formula	system	theory	calculated band gap [eV]
half-Heusler TiCoSb	ε_biax = +2.4% in the (001) plane, all other strains zero	GW (G0W0@PBE)	1.3